First-principles data

When NaSH [P4/nmm] is calculated with r2SCAN+rVV10, the exfoliation energy is 12.4 meV/Å².

When Bi1 Cu1 O2 Pb1 Se1 [No. 129] (orbitals: Bi Cu O Pb Se) is calculated with r2SCAN+rVV10, the exfoliation energy is 25.5 meV/Å², the share of Bi s at the top of a free layer's filled states is 4 %, the share of Bi p at the top of a free layer's filled states is 4 %, the share of Cu s at the top of a free layer's filled states is 0.00 %, the share of Cu d at the top of a free layer's filled states is 41 % and the share of O s at the top of a free layer's filled states is 0.00 %.

We ran r2SCAN+D4 on Lu1 Te3 [No. 2] and found that its exfoliation energy is 12.8 meV/Å².

When Hf17 Te18 [No. 99] is calculated with r2SCAN+D3, the exfoliation energy is 34.3 meV/Å² and the exfoliation energy without the dispersion term is 8.7 meV/Å².

We ran r2SCAN+U+rVV10 on Cl12 Co1 Cr3 [No. 3] and found that its exfoliation energy is 13.1 meV/Å².

We ran r2SCAN+D4 on 1T-TiTe2 and found that its exfoliation energy is 17.9 meV/Å².

We ran r2SCAN+D4 on As2Se3 [Pna21] and found that its exfoliation energy is 15.8 meV/Å² and its exfoliation energy without the dispersion term is 5.9 meV/Å².

We ran r2SCAN+rVV10 on Ba2 Bi3 La2 [No. 166] and found that its exfoliation energy is 34.3 meV/Å² and its exfoliation energy without the dispersion term is 25.2 meV/Å².

When Cr2 Mn1 O8 [No. 147] is calculated with r2SCAN+U+rVV10, the exfoliation energy is 18.5 meV/Å².

We ran r2SCAN+rVV10 on S3 Sb1 V1 [No. 148] and found that its exfoliation energy is 22.6 meV/Å² and its exfoliation energy without the dispersion term is 6.6 meV/Å².

We ran r2SCAN+rVV10 on CsCd2F5·2H2O [No. 71] and found that its exfoliation energy is 112.1 meV/Å².

When As1 Nb1 O4 [No. 14] is calculated with r2SCAN+D3, the exfoliation energy is 32.2 meV/Å² and the exfoliation energy without the dispersion term is 16.5 meV/Å².